* W(TeO3)3 (P63, #173): DD-r²SCANH with spin-orbit coupling computed band gap 3.73 eV
* CaScAsF2 (P63mc): HSE06 computed band gap 2.04 eV